FeCoB [Fmmm], (130) surface / DFT (r2SCAN) / surface energy: 2.7 J/m²